Calculated properties

Crystal & Symmetry & System & Method & Remark & Specific surface energy [J m⁻²] \\
\hline
fluorite-type LaH$_{2}$(110) surface & - & 9.9 Å slab & revPBE+D3(BJ) & - & 1.2 \\
CaCrO$_{4}$(110) surface & I4$_{1}$/amd & 5.2 Å slab & r²SCAN+rVV10 & doubtful & 0.7 \\